DFT results

Q: What does harmonic transition-state theory on rev-vdW-DF2 give for CHCHCHC(CH)CHC* → CCHCHC(CH)CHC* + H* on Ru(0001) (remark: this method missed its lab check on barriers)?
A: The base-10 logarithm of the forward reaction rate constant in s⁻¹ at 200 °C is 11.5, the base-10 logarithm of the forward reaction rate constant in s⁻¹ at 300 °C is 11.8, the base-10 logarithm of the forward reaction rate constant in s⁻¹ at 400 °C is 12.1 and the log10 of the reverse reaction rate per site in s⁻¹ at unit coverages and 300 °C is 8.1.

Q: What does harmonic transition-state theory on rev-vdW-DF2 give for the reaction CH3NCH* + O* → CH3NC* + OH* on the Mo(321) surface (remark: this method missed its lab check on barriers)?
A: The 200 °C forward rate constant per site at unit coverages, log10(k/s⁻¹) is -0.1, the 300 °C forward rate constant per site at unit coverages, log10(k/s⁻¹) is 2.2, the 400 °C forward rate constant per site at unit coverages, log10(k/s⁻¹) is 3.8 and the log10 of the reverse reaction rate per site in s⁻¹ at unit coverages and 300 °C is 4.5.